First-principles data

cubic perovskite BaNbO3 by r2SCAN, for its lowest face -> specific surface energy 1.27 J m⁻²
zinc(II) oxide (F-43m) by r2SCAN+rVV10, for its lowest face -> specific surface energy 1.35 J m⁻², surface IP 6.10 eV
rock-salt LaO (Fm-3m) by r2SCAN, for its lowest face -> specific surface energy 0.85 J m⁻², WF 2.47 eV
Hf5Ge3 (P6_3/mcm) by r2SCAN, for its lowest face -> specific surface energy 1.88 J m⁻², WF 3.96 eV
Ni2Rh (Cmcm) by r2SCAN, for its lowest face -> specific surface energy 2.04 J m⁻², WF 4.91 eV
Zr3Pd4Bi4 (I-42m) by r2SCAN, for its lowest face -> specific surface energy 1.13 J m⁻², surface IP 3.93 eV
Ga4SnO8 (C2/m) by r2SCAN, for its lowest face -> specific surface energy 0.83 J m⁻², surface IP 8.06 eV